Simulation summary

[rev-vdW-DF2] TiMoSSe3 in P-6m2, V substituting for Ti, 1 in 6: electronic DOS in a window of about ±0.4 eV centered on the Fermi energy = 0.384 states/eV per atom, electron spin polarization in an energy window around E_F = 10.30 %, total magnetization of the cell = 1.187 μ_B, largest on-site spin moment = 0.721 μ_B
[hybrid DFT (HSE06)] rocksalt ScS, Y atom occupying a Sc lattice site (Y_Sc), 1/27 substitution: electronic DOS in a window of about ±0.4 eV centered on the Fermi energy = 0.402 states/eV per atom
[DFT (PBEsol)] AlB2-type MnB2 in P6/mmm, Zn substituting for Mn, 1 in 8: electronic DOS in a window of about ±0.4 eV centered on the Fermi energy = 0.303 states/eV per atom, electron spin polarization in an energy window around E_F = 12.46 %, total magnetization of the cell = 3.857 μ_B, largest on-site spin moment = 2.412 μ_B
[DFT (r2SCAN)] Ti₄GeC₂P in P-6m2, neutral native Ge interstitial (Geᵢ), simulation box of 32 atoms: electronic DOS in a window of about ±0.4 eV centered on the Fermi energy = 0.408 states/eV per atom
[r2SCAN+rVV10] MnFe₂Ge₃ in Cmmm, Al atom occupying a Ge lattice site (Al_Ge) (site 2 of 2), 1/18 substitution: electronic DOS in a window of about ±0.4 eV centered on the Fermi energy = 0.511 states/eV per atom, electron spin polarization in an energy window around E_F = 11.71 %, total magnetization of the cell = 37.69 μ_B, largest on-site spin moment = 2.725 μ_B
[optPBE-vdW] Sc₄Rh₂NiGa in R-3m, Hf atom occupying a Sc lattice site (Hf_Sc) (next to 1 Ga, 3 Ni, 4 Rh and 6 Sc), 1/16 substitution: electronic DOS in a window of about ±0.4 eV centered on the Fermi energy = 0.632 states/eV per atom
[optPBE-vdW] B₆AlInSb₆As₂ in Fmm2: electronic DOS in a window of about ±0.4 eV centered on the Fermi energy = 0.114 states/eV per atom, E_mix (ref. B₃AlSb₃As and B₃InSb₃As, both Pmm2) = 4.973 meV per atom
[r2SCAN+SOC] V2MoRu in P4/mmm: electronic DOS in a window of about ±0.4 eV centered on the Fermi energy = 0.613 states/eV per atom